Calculated properties

With LDA, we obtain for Ag2CdSiSe3Te (space group Cm) (+1.5% biaxial strain in the (100) plane) (remark: doubtful: the gap is so narrow that the bands may be crossed or inverted) a calculated smallest direct gap of 0.133 eV. With PBEsol+U, we obtain for ordered Cd0.5Hg0.25Zn0.25S (space group R3m, rhombohedral) a calculated smallest direct gap of 0.532 eV. With HSE06+D3(BJ), we obtain for AlSiS (space group R-3m, rhombohedral) (under 1 GPa pressure) a calculated smallest direct gap of 2.321 eV. Calculations on ordered AlAs0.4Sb0.6 (space group I-4m2, tetragonal) ((001) biaxial strain, ε = +1%) with r²SCANh yield a calculated smallest direct gap of 1.565 eV.